Computed values

Crystal & Space group & Functional & Result \\
\hline
Y4CdCl12 & C2/m & r2SCAN+rVV10 & density 2.73 g/cm³; energy above competing phases 85 meV/atom; cohesive energy 4.48 eV/atom \\
KLi3Se2 & C2/m & r2SCAN+rVV10 & density 2.76 g/cm³; energy above competing phases 65 meV/atom; cohesive energy 3.22 eV/atom \\
Rb2Au3TlSb2 & R-3m & r2SCAN+rVV10 & density 8.19 g/cm³; energy above competing phases 70 meV/atom; cohesive energy 2.93 eV/atom \\
LuZrGe & P4/nmm & r2SCAN & density 8.47 g/cm³; energy above competing phases 20 meV/atom; cohesive energy 5.40 eV/atom; states at Fermi level 0.51 per eV per atom \\